Calculated properties

| formula | symmetry | method | formation energy [eV/atom] |
|---|---|---|---|
| Sc6FeHg2 | P-62m | GGA-PBEsol | -0.30 |